Computed values

the reaction 5 Ti(N(CH3)2)4(g) + 4 SiHCl3(g) → Ti5Si4(s) + 20 CH3NCH2(g) + 6 H2(g) + 12 HCl(g); ωB97M-V with measured sublimation enthalpies and rev-vdW-DF2's formation energy of the solid (remark: this method missed its lab check); reaction enthalpy at 298 K: 28.64 eV
first intermediate in the aqueous cleavage of the Si-O bond of Si(OH)3-OSi(NH2)3 (a cluster model of silicon oxynitride) by water (helped by H3PO4), 3 further explicit waters, etchant at 1 mol/L, associative path; at this point: adduct; ωB97M-V/SMD//B3LYP-D4; WBI of the Si–O bond to the leaving group: 0.49; IAO charge on the central Si atom: 1.86 e; IAO charge on the leaving O: -1.00 e
Ga vacancy near the interface of Si3N4 on the polar faces of Al0.25Ga0.75N, d = 0.7 Å from interface 1 on the Al0.25Ga0.75N side, metal-polar Al0.25Ga0.75N (0001) contacting Si3N4, 4×N coordination; HISS (remark: one site in one model; a metastable level in HSE06; includes a wider rearrangement of the stack; the same calculation in HSE06 missed its lab check); (+2/+1) charge transition level above the VBM of Al0.25Ga0.75N: 1.23 eV; (+1/0) charge transition level above the VBM of Al0.25Ga0.75N: 2.65 eV
AlP (F-43m) with C on 1.56% of the Al sites (3.8×10²⁰ cm⁻³), periodic array of neutral dopants, at the undoped r2SCAN lattice, no spin-orbit coupling; TASK on r2SCAN geometries (remark: not checked against measurements; other states lie between the host-like edges); theoretical HOMO–LUMO gap of the doped supercell over the sampled k-points: 0.055 eV
α-cristobalite SiO2(101) terminated by 4.9 non-geminal single silanol groups per nm², reaction O-Cu(acac)* + H2O → O-Cu(OH)* + Hacac (co-reactant's ligand exchange; following O-H* + Cu(acac)2 → O-Cu(acac)* + Hacac; the grafted Cu is bonded to one O of the surface), 1.63 nm² surface cell; r2SCAN+rVV10; d_Cu-O (new bond, final state): 1.82 Å; d_H-O (new bond, final state): 0.97 Å
hydroxylated alpha-phase Al2O3 (0001) with 15.3 × 10¹⁴ bridging OH groups per cm², C atom (in C4H10AlO; bonded to 3 H and C; one of 2 alike) of the adsorbed product of the step O-AlEt2* + H2O2 → O-AlEt(OEt)* + H2O (earlier: AlEt3 monomer binds at O-H and loses Et as C2H6), coverage 0.73 × 10¹⁴ cm⁻²; HSE06 ΔSCF on r2SCAN+rVV10 geometries (remark: not checked against measurements; the product may have lower forms); EB(C 1s) − EB(C 1s of C bonded to 3 H and C in gaseous AlEt3): -1.53 eV
o-hafnium dioxide (Pca21, orthorhombic), O-site N (N_O), q = +1, 3-coordinate O site, point group C1; PBEsol at r2SCAN's lattice; N-O bond distance at the defect site: 1.526 Å
Al(CH3)2Cl_ad on the mixed Al–Rh termination of RhAl(110) already covered by Rh adatoms at an areal density of 15.8 nm⁻², surface cell area 1.01 nm²; RPBE//rev-vdW-DF2 (remark: the same calculation in rev-vdW-DF2 missed its lab check on clean surfaces; an adsorbed state may be short-lived; it may split as it lands); adsorption energy (negative values indicate binding): -1.06 eV; ΔΔE_ads vs. clean surface (positive = weaker binding): -0.51 eV
hydroxylated wz-ZnO(0001) (5.6 μ-OH nm⁻²), O atom (in CH3O; bonded to C, and to 3 Zn of the surface) of the adsorbed product of the step OH* + MeOH → OMe* + H2O, coverage 0.92 × 10¹⁴ cm⁻²; r2SCAN ΔSCF on r2SCAN+rVV10 geometries (remark: the slab has an unscreened polarization field; the product may have lower forms); ΔBE_final(O 1s) vs. substrate peak: 0.76 eV
Ir(111) surface with a 1/4 ML (2×2) oxygen overlayer in fcc hollow sites, intact adsorbed WOCl4, coverage 0.98 × 10¹⁴ cm⁻²; r2SCAN on r2SCAN+rVV10 geometries (remark: partly dissociated, with a bond stretched by over 18%; at best metastable, as a reacted form is lower; a bond of the surface opens); WF after adsorption: 6.45 eV
the gas-phase ligand exchange Nb(CH3)3Cl2 + Zn(C2H5)2 → Nb(C2H5)(CH3)3Cl + Zn(C2H5)Cl; ωB97X-D3(BJ); Nb–C internuclear separation for the new bond in the first-listed product: 2.14 Å; Mayer bond order (MBO) of the newly formed Nb–C bond in the first product: 1.07; Hirshfeld atomic charge of niobium in product 1: 0.78 e; distance between the newly bonded Zn and Cl atoms in the second product: 2.11 Å; Mayer bond order of the second product's new zinc–chlorine bond: 1.02; q(Zn) (Hirshfeld, second product): 0.50 e
gas-phase formation of VOCl2I and SiH2ClI from VOCl3 and SiH2I2 via ligand exchange; ωB97X-D3(BJ); R_V–Cl (reacting bond in reactant 1): 2.12 Å; V-Cl Mayer BO (reacting bond, reactant 1): 1.12; Hirshfeld charge of V in the first reactant: 0.45 e; bond distance d(Si–I) (reactant 2, reacting bond): 2.41 Å; MBO of the reacting Si–I bond in reactant 2: 1.18; q(Si) (Hirshfeld, second reactant): 0.24 e
post-reaction complex of the ligand exchange RhCl(CO)2 + BBr3 → RhBr(CO)2 + BBr2Cl in the gas phase, multiplicity: singlet; ωB97X-D3(BJ); B-Cl bond distance (bond that forms during the reaction): 1.78 Å; bond order (Mayer) of the B–Cl bond formed on going from reactants to products: 1.28
reaction C2H6* → 2 CH3* on Al/Cu-terminated θ-CuAl2(101); harmonic transition-state theory on rev-vdW-DF2 (remark: this method missed its lab check on barriers); log10 of the forward rate constant in s⁻¹ at 200 °C: -11.8; log10 of the forward rate constant in s⁻¹ at 300 °C: -7.5; log10 of the forward rate constant in s⁻¹ at 400 °C: -4.4; log10 of the reverse rate constant in s⁻¹ at 300 °C, per site at unit coverages: -7.7; reactive sticking coefficient at 300 °C (log10): -19.6
ReF6 + Al(C2H5)3 → Re(C2H5)F5 + Al(C2H5)2F TS (ligand exchange, gas phase), doublet pathway; ωB97X-D3(BJ); incipient Al–F bond distance: 2.00 Å; Al–F Mayer bond order (forming bond): 0.29
interstitial O near the HfO2/Si(001) interface, 0.9 Å into the amorphous HfO2 from interface 2, the lower (001) face of Si against HfO2, bonded to 1 Hf + 1 Si at charge 0, bonded to 1 Hf + 1 Si at charge -2; DFT-HSE06 (remark: one site in one model; one charge is only metastable; the glass itself may hold the carrier; the defect moves or rebonds away from this site; this method missed its lab check); (0/-2) charge transition level above the Si VBM: 1.73 eV; distance of the (0/-2) trap level below EC of Si: -0.60 eV; (0/-2) charge transition level above the a-HfO2 VBM: 4.57 eV; depth of the (0/-2) defect level below the conduction band edge of amorphous HfO2: 0.99 eV
otherwise H-covered Ge(110), band of the bend of GeH bonded to three Ge (4 modes per cell) at the reacting site after the step B2H6(g) → BH3* + BH3(g) (at two bonded surface atoms (bare Ge and bare Ge)), 1.4 nm² cell; DFT-PBEsol (remark: the product may have lower forms); mean harmonic wavenumber weighted by IR intensity: 542 cm-1
amorphous In-Ga-Zn oxide (In:Ga:Zn = 1:2:1), Ga atom (bonded to 4 O; 3.61 Å from the defect) at an O vacancy holding two H (charge +2; as one H on metal and a hydroxyl; the missing O was bonded to 1 In, 1 Ga and 1 Zn; nearest metals Zn at 1.9 Å, Ga at 2.1 Å, In at 2.9 Å, Ga at 3.3 Å and Ga at 3.3 Å); DFT-r2SCAN (remark: not checked against measurements; a learned potential made the glass; without the cell's charged background, about 0.2 eV higher per unit of positive charge; with the core hole its sign may differ); Ga 1s BE shift (initial state only) vs. mean Ga BE of the defect-free film: -0.01 eV; Ga 1s binding energy shift in the initial-state approximation, relative to the same atom without the defect: 0.06 eV
C49-TiSi2(021), Si termination, with F in a subsurface interstitial site, axes a < c < b, the most weakly bound atom of an adsorbed layer of 9.8 F atoms/nm² (8 per cell), with the others left on the surface, most stable site 2.37 to 4.73 Å deep; rev-vdW-DF2 (remark: the real surface would probably be partly covered by its own adatoms); lowest of three vibrational eigenfrequencies with only the F atom free to move: 222 cm-1; middle of three vibrational eigenfrequencies with only the F atom free to move: 307 cm-1; F vib. freq. (fixed host, max. of 3 modes): 425 cm-1
CuCl(110), reaction Cu* + Cl* + HNMe2(g) → Cu vacancy + Cu(NMe2)(g) + HCl(g) at a top Cu atom (originally bonded to 3 Cl), 1.60 nm² cell; ωB97M-V//r2SCAN+rVV10 (remark: r2SCAN+rVV10 missed its lab check on which materials etch; the whole slab distorted, so it may not be the real surface); overall reaction energy, normalized per atom removed: 4.42 eV
H loss from Si3H8* to give SiH3SiHSiH3* and H* on the Si-terminated (111) facet of NiSi2 already carrying 8.7 Cl adatoms per nm², surface cell area 1.15 nm²; optB88-vdW//rev-vdW-DF2 (remark: the same calculation in rev-vdW-DF2 missed its lab check on clean surfaces' barriers; the surface itself rearranges); barrier height from the adsorbed reactant to the transition state: 1.81 eV; reverse Ea relative to isolated adsorbed products: 0.96 eV; saddle-point energy with respect to the gaseous reactant: 1.29 eV; change in transition-state energy from the clean surface, with both energies relative to the gas: 1.38 eV
3C-SiC(001)-2×1 with H on all other surface sites, reaction H(g) + CH3* → CH2* + H2(g) (abstraction by a radical) at a surface Si atom, neighbouring Si site occupied by H, cell area 1.52 nm²; HSE06-D3(BJ)//r2SCAN+rVV10 (remark: not checked against measurements; the surface has already gained unpaired spins); adsorption energy prior to reaction, negative for binding: -0.59 eV
the reaction WOCl4* → WOCl3* + Cl* on Si-terminated tetragonal WSi2(112) precovered with 6.4 Cl per nm², 1.24 nm² cell; r2SCAN+rVV10//rev-vdW-DF2 (remark: the same calculation in rev-vdW-DF2 missed its lab check on clean surfaces' barriers; the surface itself rearranges; the layer has a lower arrangement that the search missed; may include a further rebuilding of the surface; only an estimate, as no saddle converged); barrier height from the adsorbed reactant to the transition state: 0.67 eV
tin replacing one molybdenum atom 0.1 Å below the tetragonal MoSi2(110) surface terminated by molybdenum and silicon, optimized geometry has Sn off its nominal site; rev-vdW-DF2; Sn height above the topmost atoms of the clean surface: 1.73 Å; Sn displacement from the ideal lattice site: 2.01 Å; Sn–Si nearest-neighbour distance: 2.69 Å; Bader effective charge of Sn: 0.28 e; maximum relaxation distance of any host atom: 0.46 Å
(111) face of TiN with NH filling all positions of the missing next nitrogen layer, surface N atom (bonded to H and 3 Ti, and to Ti of the adsorbate; level with the adsorbate-free surface's top heavy atom; one of 2 alike) beside the adsorbed product of the step N-Ti(NEtMe)3* + NH3 → N-Ti(NH2)(NEtMe)2* + HNEtMe (earlier: Ti(NEtMe)4 binds at N-H and loses NEtMe as HNEtMe), coverage 1.08 × 10¹⁴ cm⁻²; r2SCAN ΔSCF on r2SCAN+rVV10 geometries (remark: its lab check passed, but had no case like this; an idealized termination; the product may have lower forms); N 1s BE (vs. EF, one-point calibration to experiment): 396.72 eV; nitrogen 1s core-electron binding energy shift (ΔCEBE) from the same level in the substrate: -0.50 eV; initial-state part of BE(N 1s) − BE(substrate N 1s): -0.95 eV; ΔBE_final(N 1s) vs. substrate peak: 0.45 eV
Zn5/Ag(111), most favorable adsorption geometry found, cluster unreacted with the surface; DFT-PBEsol (remark: the same calculation in r2SCAN+rVV10 missed its lab check); average adatom–adatom binding energy per atom of the cluster, isolated-adatom reference (positive = attractive): 0.19 eV; binding energy of one atom to the rest of the adsorbed cluster, relative to an isolated adatom (positive if bound): 0.41 eV; formation energy per metal atom (reference: bulk metal): 0.28 eV; binding energy per atom relative to free atoms (positive = bound): 1.30 eV; E_frag (3 + 2 atoms, fragments adsorbed): 0.51 eV
amorphous multicomponent oxide with In, Ga and Zn cations in a mole ratio of 2:1:2, O atom (bonded to 1 In and 2 Ga; 3.55 Å from the defect) at an O vacancy (charge +2; the missing O was bonded to 1 In, 1 Ga and 2 Zn; nearest metals Ga at 2.1 Å, Zn at 2.4 Å, In at 2.6 Å, Zn at 2.8 Å and In at 3.1 Å); LAK on r2SCAN geometries (remark: such values missed their lab check; a learned potential made the glass; includes a lasting rearrangement of the glass); ¹⁷O quadrupole coupling C_Q (eQV_zz/h): 3.56 MHz
In-Zn-O in the amorphous phase (In:Zn at. ratio 2:1), Zn atom (neighbours O at 1.94, 1.96, 2.06 and 2.10 Å; nearest metal Zn at 2.93 Å; 3.77 Å from the defect) at interstitial H (charge +1; as a hydroxyl; nearest metals Zn at 2.4 Å, In at 2.5 Å, Zn at 2.5 Å, In at 2.9 Å and Zn at 3.1 Å); r2SCAN ΔSCF (remark: not checked against measurements; a learned potential made the glass; without the cell's charged background, about 0.2 eV higher per unit of positive charge); XPS chemical shift ΔEb of the Zn 2p level relative to its mean in the defect-free film: 0.27 eV
tungsten semicarbide (W2C) (P-31m, trigonal), W-site In (In_W), Δμi ≤ 0 and vacancy E_f ≥ 0 as the only bounds on the rich limits, no limits from other compounds; PBEsol on r2SCAN geometries (remark: not checked against measurements); defect formation energy of dissolved In, W-rich chemical potentials, bulk In reference: 2.82 eV; defect formation energy of dissolved In, C-rich chemical potentials, bulk In reference: 2.71 eV
AlGa3P4 (P-43m, cubic), Ga-site Ru (Ru_Ga), alloy with ordered site occupancies, growth conditions best suited to forming the defect, μ_Ru − μ_Ru(elemental) = -0.7 eV, μ_Ga − μ_Ga(elemental) = -0.37 eV; r2SCAN with HSE06 band edges (remark: not checked against measurements); formation energy E_f of the defect with charge +2 for a Fermi level at the top of the valence band: 1.95 eV; formation energy E_f of the defect with charge +1 for a Fermi level at the top of the valence band: 1.42 eV; formation energy E_f of the defect with charge 0 for a Fermi level at the top of the valence band: 2.35 eV; formation energy E_f of the defect with charge -1 for a Fermi level at the top of the valence band: 3.89 eV; formation energy E_f of the defect with charge -2 for a Fermi level at the top of the valence band: 5.92 eV; formation energy E_f of the defect with charge -3 for a Fermi level at the top of the valence band: 8.76 eV
gaseous triazole, name: 1,2,4-triazole; binary-encounter-Bethe (BEB) theory on G0W0 levels//ωB97X-D3(BJ) (remark: not checked against measurements); k_ion (Maxwellian electrons, kBT = 2 eV): 2e-16 m³/s; k_ion (Maxwellian electrons, kBT = 3 eV): 1.7e-15 m³/s; k_ion (Maxwellian electrons, kBT = 5 eV): 1.2e-14 m³/s; k_ion (Maxwellian electrons, kBT = 10 eV): 6.3e-14 m³/s
reaction Ru(C6H6)(chd)* → Ru(cyclo[CH2CHCHCHCHCH])(C6H6)* + H* on Ru(0001), chd: 1,3-cyclohexadiene; harmonic transition-state theory on RPBE//rev-vdW-DF2 (remark: an adsorbate's ring lies on the surface, and has nearly left its metal); log10 of the reverse rate constant in s⁻¹ at 300 °C, per site at unit coverages: -4.0